Within r2SCAN, YLuSc2O6 (P-3m1) (remark: doubtful) is found to have a hole effective mass (harmonic mean over directions) of 0.982 m_0.